Computed values

## LiAg3Ru2O6 in C2/m, absolute temperature 600 K
r2SCAN meta-GGA results
third-order force as a percentage of the second-order force for classical thermal displacements: 25
percentage contribution of four-phonon processes to the scattering of heat-carrying phonons: 21
Wigner coherence term as a percentage of total κ_L: 9

## AlCmO3 in R-3c, at 300 K
r2SCAN meta-GGA results
third-order force as a percentage of the second-order force for classical thermal displacements: 11
percentage contribution of four-phonon processes to the scattering of heat-carrying phonons: 18
Wigner coherence term as a percentage of total κ_L: 8

## CoNi3Si8 in Pm-3m, at 600 K
r2SCAN meta-GGA results
third-order force as a percentage of the second-order force for classical thermal displacements: 20
percentage contribution of four-phonon processes to the scattering of heat-carrying phonons: 11
Wigner coherence term as a percentage of total κ_L: 5

## brownmillerite La2Co2O5, absolute temperature 300 K
r2SCAN+U results
third-order force as a percentage of the second-order force for classical thermal displacements: 19
percentage contribution of four-phonon processes to the scattering of heat-carrying phonons: 7
Wigner coherence term as a percentage of total κ_L: 20